Calculated properties

Q: What does vdW-DF3-opt1 give for Ba2MgS2I2(100) surface (I4/mmm, #139) (12.4 Å thick) (remark: doubtful: it includes the strain energy of another functional's geometry)?
A: The E_surf is 0.56 J/m².

Q: What does r2SCAN+rVV10 give for Ge substituting for Si (6-fold site) in Ni3Si4 (R-3m) (1 in 16)?
A: The electronic DOS in a window of about ±0.4 eV centered on the Fermi energy is 0.299 states/eV per atom.

Task: estimate the DFT (LDA) result for a neutral copper interstitial (Cu_i) in ordered GaTe0.375Se0.625 (Pm, #6) (32 atoms per supercell, pure elements as reference) (remark: doubtful: it includes the strain energy of another functional's geometry).
Answer: formation energy E_f 1.38 eV

Task: estimate the DFT-r2SCAN result for LaPtAuAl5 (Imm2).
Answer: volume 18.9 A^3/atom

Q: What does DFT-PBEsol give for ordered Hf0.25Zr0.75MoSi (Pm, #6)?
A: The volume is 16.4 A^3/atom.

Task: estimate the DFT-PBEsol result for the (10-10) surface of Zr3PtPd2Al3 (P-62m) (11.9 Å film).
Answer: vacuum work function 3.75 eV

Q: What does DFT-r2SCAN give for a neutral Li vacancy (6-fold site) in Li2MnTeO6 (C2) (30-atom cell)?
A: The mean radial displacement of the defect's first coordination shell (positive outward) is 0.006 Å and the maximum host-atom displacement Δr_max is 1.562 Å.

Q: What does DFT-HSE06 give for a neutral hydrogen interstitial (H_i) in V6CrGe (Pm-3, #200) (cell size N_atoms = 32)?
A: The electronic DOS in a window of about ±0.4 eV centered on the Fermi energy is 0.578 states/eV per atom.

Q: What does DFT-PBEsol give for Zr7As4 (P-1, #2)?
A: The electronic DOS in a window of about ±0.4 eV centered on the Fermi energy is 0.704 states/eV per atom.

Q: What does HSEsol give for Ca3Ni2Ga3(010) surface (C2/m, #12) (4.1 Å thick) (remark: doubtful)?
A: The electronic DOS in a window of about ±0.2 eV centered on the Fermi energy is 0.541 states/eV per atom.

Q: What does MACE-MPA-0 (machine-learned potential) give for BaPdInSn2 (I4mm, #107)?
A: The Hill shear modulus is 19.73 GPa, the E_VRH is 51.94 GPa, the elastic stiffness constant C11 is 72.87 GPa, the elastic stiffness constant C12 is 28.44 GPa, the elastic stiffness constant C13 is 38.11 GPa and the elastic stiffness constant C33 is 68.57 GPa.

Task: estimate the PET-OMAD-S (machine-learned potential) result for phosphorus-site tin (Sn_P) (site 2 of 6) in ordered W0.25Mo0.75P1.5As0.5 (Cm, #8) (1 in every 18 substituted).
Answer: substitutional energy 1.96 eV

Task: estimate the DFT-HSE06 result for In substituting for Ti in B11 TiAu (P4/nmm) (1 in 16).
Answer: electronic DOS in a window of about ±0.4 eV centered on the Fermi energy 0.417 states/eV per atom

Q: What does DFT-HSE06 give for iron-site rhodium (Rh_Fe) in LiLa2FeO6 (R-3, #148) (1 in every 4 substituted) (remark: not the ground state; doubtful)?
A: The calculated largest eigenvalue gap in the neighborhood of the Fermi level is 1.518 eV.

Task: estimate the DFT-r2SCAN result for sulfur-site selenium (Se_S) (site 1 of 5) in Mg2Pb2SnS5 (R3m, #160) (1 in every 15 substituted).
Answer: lattice parameter a 3.978 Å, c-axis lattice parameter 49.97 Å, average nearest-neighbor distance at the 6-coordinate dopant site 2.894 Å and per-atom volume change ΔV/V0 0.874 %

Task: estimate the HISS result for a (110)-oriented film of Ti5Ru3 (approximately 9 Å thick).
Answer: vacuum work function 4.50 eV

Task: estimate the DFT-HSE06 result for tellurium-site antimony (Sb_Te) in Cd2HgSe2Te (P3m1, #156) (1 in every 4 substituted).
Answer: calculated HOMO-LUMO energy gap ΔEHL 0.000 eV

Q: What does SevenNet-0 (machine-learned potential) give for aluminum-site tin (Sn_Al) in WFe2Al (P4/mmm, #123) (1 in every 8 substituted)?
A: The substitutional energy is 1.28 eV.

Task: estimate the HSE12s result for nickel diantimonide (Pa-3, #205).
Answer: calculated energy gap 0.00 eV

Q: What does DFT-HSE06 give for a neutral barium self-interstitial (Ba_i) in BaPd3Ga4 (P4/mmm, #123) (32 atoms per supercell, pure elements as reference) (remark: doubtful: it includes the strain energy of another functional's geometry)?
A: The formation energy E_f is 3.33 eV.

Task: estimate the TM result for titanium-site indium (In_Ti) in AgMnTiS4 (Imma, #74) (1 in every 4 substituted) (remark: doubtful: it includes the strain energy of another functional's geometry).
Answer: substitutional energy 2.42 eV

Task: estimate the HSEsol result for AuAgSn2(001) surface (P21/m, #11) (21.1 Å thick).
Answer: vacuum work function 4.24 eV

Q: What does DFT-r2SCAN give for CaMgNi3O8 (Cm) (remark: doubtful)?
A: The directional harmonic mean hole mass ⟨1/mh*⟩⁻¹ is 6.263 m_e.

Q: What does MS-PBEl give for TaW4Al6 (Amm2, #38)?
A: The electronic DOS in a window of about ±0.4 eV centered on the Fermi energy is 0.504 states/eV per atom.

Task: estimate the DFT-r2SCAN result for a neutral B interstitial in SrNiGa3 (I4mm) (25-atom cell).
Answer: electronic DOS in a window of about ±0.4 eV centered on the Fermi energy 0.405 states/eV per atom

Task: estimate the PET-OMat-S+D3(BJ) (machine-learned potential) result for Rb2LiIrH6(11-20) surface (P-3m1, #164) (5.9 Å thick).
Answer: E_surf 0.42 J/m²

Task: estimate the vdW-DF3-opt2 result for gallium orthoniobate(110) surface (I41md, #109) (4.6 Å thick).
Answer: E_vac − E_CBM 4.77 eV

Task: estimate the DFT-PBEsol result for Pb4SnS2Se3 (R-3m, #166).
Answer: Hill shear modulus 31.64 GPa, E_VRH 79.93 GPa, elastic stiffness constant C11 96.44 GPa, elastic stiffness constant C12 28.59 GPa, elastic stiffness constant C13 43.76 GPa and elastic stiffness constant C33 81.23 GPa

Task: estimate the r2SCAN-L result for S substituting for N (next to 3 Mo and 3 V) in TiVMo2N4 (P-6m2) (1 in 16) (remark: doubtful: it includes the strain energy of another functional's geometry).
Answer: substitutional energy 1.72 eV

Q: What does DFT-PBEsol give for a (110)-oriented film of GdCu2In (approximately 9 Å thick)?
A: The net spin moment is 1.80 μ_B/atom.

Q: What does SevenNet-0 (machine-learned potential) give for Ta6WC7 (C2/m, #12)?
A: The volume is 11.1 A^3/atom.

Experimentally, PtS2 (P-3m1) has a band gap of 0.95 eV.
Task: estimate the N12-SX result for 1T-platinum disulphide.
Answer: calculated largest eigenvalue gap in the neighborhood of the Fermi level 1.554 eV and calculated HOMO-LUMO energy gap ΔEHL 1.554 eV